{"formula": "KScSnF6", "sg": "P3", "xc": "r2SCAN", "Sc NQCC (absolute value) [MHz]": 21.5, "frequency of the uppermost Sc NQR line [MHz]": 4.60, "V_zz at the Sn nucleus [×10²¹ V/m²]": -12.9, "EFG asymmetry parameter η at the Sn site": 0.00}